DFT results

Crystal; System; Functional; Remark; Initial-state O 1s binding energy relative to the average for oxygen in the defect-free film [eV]; Initial-state chemical shift of the O 1s XPS binding energy from the same atom's defect-free value [eV]
a-InGaZnO₄ (cooling rate 270 K/ps); "O atom (bonded to 2 In and 2 Zn; 2.66 Å from the defect) at interstitial H (charge -1; as a hydroxyl; nearest metals Zn at 2.6 Å, In at 2.7 Å, In at 2.7 Å, In at 2.7 Å and In at 2.9 Å)"; r²SCAN; "not checked against measurements; a learned potential made the glass; it may ionize in a larger cell; metals trap two of the electrons, and in HSE06 such forms are almost never as stable as charge +1; without the cell's charged background, about 0.2 eV higher per unit of positive charge; with the core hole its sign may differ"; -0.46; 0.04